First-principles data

Task: estimate the HSE06 result for the N_O–H_i complex in monoclinic HfO2 (space group P2_1/c) (on O bonded to 3 Hf at 2.08 Å on average, magnetization 0 μB per cell at charge +2 and 1 μB per cell at charge +1) (remark: a lower electronic state was found; one charge is never the lowest (negative U); the carrier changes its orbital on the way; one vibration describes it poorly; from an extrapolated curve; such barriers missed their lab check, and real ones can be far lower).
Answer: classical electron-capture energy barrier from the crossing of the configuration-coordinate curves, initial charge +2 0.01 eV